DFT results

| compound | space group | theory | remark | result |
|---|---|---|---|---|
| CuCr4TiSe8 | F-43m | r2SCAN+U and HSE06 | signs depend on the cell's orientation | piezoelectric strain coefficient (d14) 7.8 pC/N |
| ordered InTe0.5Se0.5 | P-6m2, #187 | r2SCAN+rVV10 and r2SCAN | signs depend on the cell's orientation | piezoelectric strain coefficient (d22) 0.4 pC/N |
| ordered Bi2Te1.5S1.5 | R3m, #160 | r2SCAN+rVV10 and r2SCAN | signs depend on the cell's orientation | piezoelectric strain coefficient (d15) 25.8 pC/N; piezoelectric strain coefficient (d22) 7.3 pC/N; piezoelectric strain coefficient (d31) -0.4 pC/N; piezoelectric strain coefficient (d33) 10.5 pC/N |
| TiGeO4 | I-4m2, #119 | r²SCAN | signs depend on the cell's orientation | piezoelectric strain coefficient (d15) -2.3 pC/N; piezoelectric strain coefficient (d31) -2.8 pC/N |
| defect chalcopyrite CdAl2Te4 | I-4 | r2SCAN+rVV10 and r2SCAN | signs depend on the cell's orientation | piezoelectric strain coefficient (d14) 4.9 pC/N; piezoelectric strain coefficient (d15) -0.6 pC/N; piezoelectric strain coefficient (d31) -0.3 pC/N; piezoelectric strain coefficient (d36) 5.3 pC/N |
| ZnTi(SO4)3 | R3c, #161 | r²SCAN | signs depend on the cell's orientation | piezoelectric strain coefficient (d15) 1.1 pC/N; piezoelectric strain coefficient (d22) 3.1 pC/N; piezoelectric strain coefficient (d31) 2.2 pC/N; piezoelectric strain coefficient (d33) -3.2 pC/N |
| SrCaTeSe | R3m, #160 | r2SCAN+rVV10 and r2SCAN | signs depend on the cell's orientation | piezoelectric strain coefficient (d15) 1.0 pC/N; piezoelectric strain coefficient (d22) -0.9 pC/N; piezoelectric strain coefficient (d31) 0.6 pC/N; piezoelectric strain coefficient (d33) -0.5 pC/N |
| ZnSiAsP | Cc, #9 | r²SCAN | signs depend on the cell's orientation | piezoelectric strain coefficient (d31) 1.0 pC/N; piezoelectric strain coefficient (d32) -0.9 pC/N; piezoelectric strain coefficient (d33) 0.0 pC/N; piezoelectric strain coefficient (d35) -0.2 pC/N |
| Cd5(BO3)3Cl | Cm, #8 | r²SCAN | signs depend on the cell's orientation | piezoelectric strain coefficient (d11) 3.9 pC/N; piezoelectric strain coefficient (d12) 8.0 pC/N; piezoelectric strain coefficient (d13) -7.8 pC/N; piezoelectric strain coefficient (d15) -4.5 pC/N; piezoelectric strain coefficient (d24) 5.2 pC/N; piezoelectric strain coefficient (d26) 6.9 pC/N |
| BaInAlF6 | P3m1, #156 | r²SCAN | signs depend on the cell's orientation | piezoelectric strain coefficient (d15) -0.2 pC/N; piezoelectric strain coefficient (d22) -25.8 pC/N; piezoelectric strain coefficient (d31) -0.4 pC/N; piezoelectric strain coefficient (d33) 26.6 pC/N |
| SrAl2Sb2O7 | R32, #155 | r²SCAN | signs depend on the cell's orientation | piezoelectric strain coefficient (d11) -2.7 pC/N; piezoelectric strain coefficient (d14) -2.3 pC/N |
| La3(TeO6)(BO3) | P6_3, #173 | r²SCAN | signs depend on the cell's orientation | piezoelectric strain coefficient (d14) -1.9 pC/N; piezoelectric strain coefficient (d15) 2.9 pC/N; piezoelectric strain coefficient (d31) -0.1 pC/N; piezoelectric strain coefficient (d33) -0.9 pC/N |
| LaScMoO6 | P312, #149 | r²SCAN | signs depend on the cell's orientation | piezoelectric strain coefficient (d14) -19.5 pC/N; piezoelectric strain coefficient (d22) 3.5 pC/N |
| Ca2NbO3N | Cmc21 | r²SCAN | signs depend on the cell's orientation | piezoelectric strain coefficient (d15) -0.7 pC/N; piezoelectric strain coefficient (d24) 8.1 pC/N; piezoelectric strain coefficient (d31) -17.5 pC/N; piezoelectric strain coefficient (d32) 11.3 pC/N; piezoelectric strain coefficient (d33) 18.9 pC/N |
| V4Co5As5 | I-4 | r²SCAN | signs depend on the cell's orientation | piezoelectric strain coefficient (d14) 7.9 pC/N; piezoelectric strain coefficient (d15) -5.7 pC/N; piezoelectric strain coefficient (d31) -2.5 pC/N; piezoelectric strain coefficient (d36) 7.8 pC/N |
| BaSrAg2Te2F2 | P4mm, #99 | r²SCAN | signs depend on the cell's orientation | piezoelectric strain coefficient (d15) -4.4 pC/N; piezoelectric strain coefficient (d31) -2.4 pC/N; piezoelectric strain coefficient (d33) 4.5 pC/N |
| BaSi7P10 | P1, #1 | r²SCAN | signs depend on the cell's orientation | piezoelectric strain coefficient (d31) 0.1 pC/N; piezoelectric strain coefficient (d32) 1.7 pC/N; piezoelectric strain coefficient (d33) -2.6 pC/N; piezoelectric strain coefficient (d34) -2.2 pC/N; piezoelectric strain coefficient (d35) -2.2 pC/N; piezoelectric strain coefficient (d36) -2.8 pC/N |
| KNiPO4 | Pna21 | r2SCAN+U and HSE06 | signs depend on the cell's orientation | piezoelectric strain coefficient (d15) -2.1 pC/N; piezoelectric strain coefficient (d24) -0.7 pC/N; piezoelectric strain coefficient (d31) -0.8 pC/N; piezoelectric strain coefficient (d32) -4.0 pC/N; piezoelectric strain coefficient (d33) 5.5 pC/N |
| Bi5CuS8 | C2, #5 | r²SCAN | signs depend on the cell's orientation | piezoelectric strain coefficient (d34) 3.7 pC/N; piezoelectric strain coefficient (d36) -6.7 pC/N |
| CaTi2SnO6 | Amm2, #38 | r²SCAN | signs depend on the cell's orientation | piezoelectric strain coefficient (d15) -21.5 pC/N; piezoelectric strain coefficient (d24) -32.5 pC/N; piezoelectric strain coefficient (d31) 4.6 pC/N; piezoelectric strain coefficient (d32) 0.1 pC/N; piezoelectric strain coefficient (d33) -21.9 pC/N |
| Cu2ZnSiTe2S2 | C2, #5 | r²SCAN | signs depend on the cell's orientation | piezoelectric strain coefficient (d14) 1.3 pC/N; piezoelectric strain coefficient (d16) 0.3 pC/N; piezoelectric strain coefficient (d21) 0.5 pC/N; piezoelectric strain coefficient (d22) 0.4 pC/N; piezoelectric strain coefficient (d23) -0.1 pC/N; piezoelectric strain coefficient (d25) 1.5 pC/N |
| BiRhSe | P213 | r²SCAN | signs depend on the cell's orientation | piezoelectric strain coefficient (d14) -3.7 pC/N |
| Bi7Ta3O18 | P1 | r²SCAN | signs depend on the cell's orientation | piezoelectric strain coefficient (d21) 5.1 pC/N; piezoelectric strain coefficient (d22) -2.6 pC/N; piezoelectric strain coefficient (d23) -1.4 pC/N; piezoelectric strain coefficient (d24) 7.3 pC/N; piezoelectric strain coefficient (d25) -8.9 pC/N; piezoelectric strain coefficient (d26) -1.8 pC/N |
| MgV5O12 | P1, #1 | r2SCAN+U and HSE06 | signs depend on the cell's orientation | piezoelectric strain coefficient (d21) 0.6 pC/N; piezoelectric strain coefficient (d22) 1.5 pC/N; piezoelectric strain coefficient (d23) -1.9 pC/N; piezoelectric strain coefficient (d24) 3.2 pC/N; piezoelectric strain coefficient (d25) -1.6 pC/N; piezoelectric strain coefficient (d26) 0.9 pC/N |
| RbCu2TaTe4 | Ama2 | r2SCAN+rVV10 and r2SCAN | signs depend on the cell's orientation | piezoelectric strain coefficient (d15) 9.3 pC/N; piezoelectric strain coefficient (d24) 3.3 pC/N; piezoelectric strain coefficient (d31) -0.8 pC/N; piezoelectric strain coefficient (d32) 0.2 pC/N; piezoelectric strain coefficient (d33) 1.7 pC/N |
| TiMoTe3F | P3m1, #156 | r2SCAN+rVV10 and HSE06 | signs depend on the cell's orientation | piezoelectric strain coefficient (d15) -10.5 pC/N; piezoelectric strain coefficient (d22) -0.1 pC/N; piezoelectric strain coefficient (d31) 1.6 pC/N; piezoelectric strain coefficient (d33) -9.7 pC/N |
| PdSnS | Pca2_1, #29 | r²SCAN | signs depend on the cell's orientation | piezoelectric strain coefficient (d15) -5.0 pC/N; piezoelectric strain coefficient (d24) -4.7 pC/N; piezoelectric strain coefficient (d31) -3.0 pC/N; piezoelectric strain coefficient (d32) -0.8 pC/N; piezoelectric strain coefficient (d33) 2.7 pC/N |
| CuAsO2 | C2, #5 | r²SCAN | signs depend on the cell's orientation | piezoelectric strain coefficient (d34) -1.1 pC/N; piezoelectric strain coefficient (d36) -1.2 pC/N |
| chalcopyrite ZnGeP2 | I-42d, #122 | r²SCAN | signs depend on the cell's orientation | piezoelectric strain coefficient (d14) -0.7 pC/N; piezoelectric strain coefficient (d36) -1.4 pC/N |
| ullmannite-type IrSbSe | - | r²SCAN | signs depend on the cell's orientation | piezoelectric strain coefficient (d14) -1.2 pC/N |
| AsS2 | C2, #5 | r2SCAN+rVV10 and r2SCAN | signs depend on the cell's orientation | piezoelectric strain coefficient (d34) -20.2 pC/N; piezoelectric strain coefficient (d36) -3.5 pC/N |
| Al17O21N3 | P1, #1 | r²SCAN | signs depend on the cell's orientation | piezoelectric strain coefficient (d31) 0.0 pC/N; piezoelectric strain coefficient (d32) 0.1 pC/N; piezoelectric strain coefficient (d33) 0.0 pC/N; piezoelectric strain coefficient (d34) 0.2 pC/N; piezoelectric strain coefficient (d35) -1.6 pC/N; piezoelectric strain coefficient (d36) 0.0 pC/N |